First-principles data

r2SCAN+D3(BJ) predicts that K4BeP2 (R-3m) has a computed VBM–CBM gap of 1.62 eV.
PBE predicts that tetragonal Ge$_5$Sn (I$\bar{4}$m2, tetragonal) has a V/N of 25.9 Å³ per atom.
PBE gives a sheet of YInSe2Cl2 an effective mass of electrons of 0.51 m_0.
rev-vdW-DF2 gives trigonal MoTaSTe$_3$ (P3m1, trigonal) a length of lattice vector a of 3.510 Å, a lattice parameter c of 13.63 Å, a theoretical density of 7.900 g/cm³, an average nearest-neighbour interatomic distance of 2.659 Å, a shortest bond length from S to its first coordination sphere of 2.481 Å and a d$_{max}$ from S to its first coordination shell of 2.481 Å.
PBE predicts that orthorhombic Ti$_2$ZrPb$_3$O$_9$ (Pmm2, orthorhombic) ((001)-plane biaxial strain: +2%, cell clamped out of plane) (remark: doubtful) has a m$_h$* (harmonic average over directions) of 0.651 m_0.
SevenNet-0 (machine-learned potential) gives orthorhombic Hg$_3$CdS$_2$Te$_2$ (Cmm2, orthorhombic) a V/N of 31.7 Å³ per atom.
r2SCAN+rVV10 gives tetragonal SnTiCa$_2$O$_6$ (I4/m, tetragonal) (remark: doubtful: it includes the strain energy of another functional's geometry) an E$_f$ of -3.04 eV per atom.
PBEsol predicts that Ti4AlN3 (P63/mmc) (+3% biaxial strain in the (0001) plane) has a length of lattice vector a of 3.053 Å, a lattice parameter c of 22.85 Å, a theoretical density of 4.689 g/cm³, an average nearest-neighbour interatomic distance of 2.190 Å, a shortest bond length from Al to its first coordination sphere of 2.826 Å and a d$_{max}$ from Al to its first coordination shell of 3.053 Å. In the lab, unstrained Ti4AlN3 (413 MAX phase, P63/mmc) shows a density of 4.7 g/cm³. In the lab, unstrained Ti4AlN3 (hexagonal, P63/mmc) shows a = 2.988 Å.
PBE predicts that orthorhombic Ti$_2$PbCaO$_6$ (Pmm2, orthorhombic) has a bulk elastic modulus of 72 GPa.
r2SCAN gives Sn3Si5 (P3m1) an E$_f$ of 0.18 eV per atom.
PBEsol+D3(BJ) predicts that trigonal ordered In$_{0.5}$Ga$_{0.5}$Se (P3m1, trigonal) has a m$_h$* (harmonic average over directions) of 0.173 m_0.
PBE+D3(BJ) predicts that monoclinic S (C2/m, monoclinic) has a minimum S–neighbor distance d$_{min}$ of 2.331 Å.
LDA gives rutile CoF$_2$ a lowest ω$_{opt}$(Γ) (< 0 if imaginary) of 42.84 cm^-1.
PBEsol gives orthorhombic VTiTa$_2$C$_4$ (Pmmm, orthorhombic) ((010) plane strained biaxially by -0.8%) a length of lattice vector a of 3.050 Å, a lattice constant b of 4.355 Å, a lattice parameter c of 6.105 Å, a theoretical density of 10.42 g/cm³, an average nearest-neighbour interatomic distance of 2.152 Å and a shortest bond length from C to its first coordination sphere of 2.145 Å.
r2SCAN predicts that Co4Pt2TiNiAl8 (Imm2) (+3% biaxial strain in the (001) plane) has a V/N of 13.3 Å³ per atom.
PET-OMat-S (machine-learned potential) gives hexagonal ordered W$_{0.5}$Mo$_{0.5}$N (P$\bar{6}$m2, hexagonal) a V/N of 10.1 Å³ per atom.